Y3Si (#62); r2SCAN (remark: metallic, and in good metals electrons carry most of the heat); bulk over shear modulus 1.58; longitudinal sound speed 4.95 km/s; transverse sound speed 2.90 km/s; mean sound speed 3.21 km/s; Debye temperature 315 K; minimum lattice thermal conductivity 0.65 W/(m K)
YZr2As3 (#71); r2SCAN (remark: metallic, and in good metals electrons carry most of the heat); bulk over shear modulus 1.69; longitudinal sound speed 5.55 km/s; transverse sound speed 3.19 km/s; mean sound speed 3.55 km/s; Debye temperature 379 K; minimum lattice thermal conductivity 0.86 W/(m K)
Y2CoNiSi4 (#38); r2SCAN (remark: metallic, and in good metals electrons carry most of the heat); bulk over shear modulus 1.89; longitudinal sound speed 6.54 km/s; transverse sound speed 3.64 km/s; mean sound speed 4.06 km/s; Debye temperature 478 K; minimum lattice thermal conductivity 1.2 W/(m K)
Zr5VFe4 (#123); r2SCAN (remark: metallic, and in good metals electrons carry most of the heat); bulk over shear modulus 2.12; longitudinal sound speed 5.02 km/s; transverse sound speed 2.70 km/s; mean sound speed 3.02 km/s; Debye temperature 350 K; minimum lattice thermal conductivity 0.88 W/(m K)
CsRe3O6F10 (#2); r2SCAN; bulk over shear modulus 1.88; longitudinal sound speed 1.89 km/s; transverse sound speed 1.05 km/s; mean sound speed 1.17 km/s; Debye temperature 136 K; minimum lattice thermal conductivity 0.34 W/(m K)
Co2ZnGa (#139); r2SCAN (remark: metallic, and in good metals electrons carry most of the heat); bulk over shear modulus 1.64; longitudinal sound speed 5.38 km/s; transverse sound speed 3.12 km/s; mean sound speed 3.46 km/s; Debye temperature 453 K; minimum lattice thermal conductivity 1.3 W/(m K)
YCoGa (#62); r2SCAN (remark: metallic, and in good metals electrons carry most of the heat); bulk over shear modulus 1.67; longitudinal sound speed 4.67 km/s; transverse sound speed 2.70 km/s; mean sound speed 2.99 km/s; Debye temperature 339 K; minimum lattice thermal conductivity 0.81 W/(m K)
V2RuB2 (#65); r2SCAN (remark: metallic, and in good metals electrons carry most of the heat); bulk over shear modulus 1.39; longitudinal sound speed 8.74 km/s; transverse sound speed 5.30 km/s; mean sound speed 5.86 km/s; Debye temperature 811 K; minimum lattice thermal conductivity 2.3 W/(m K)